DFT results

[ωB97M-V//ωB97X-D3(BJ)] gas-phase DEA channel GaF₃(thf) + e⁻ → F⁻ + GaF₂(thf), thf: tetrahydrofuran (remark: not checked against measurements): thermochemical onset at 0 K = 2.22 eV
[LDA] polar o-phase (Pca21) HfO₂ containing uncompensated O vacancies at a site concentration of 1.56%, Hf₃₂O₆₃ cell, energetically most favorable orientation of this phase when held to the polar phase's (001) plane at +2% equibiaxial strain (remark: not checked against measurements): total energy relative to the ferroelectric orthorhombic (Pca2_1) film = -8.9 meV per formula unit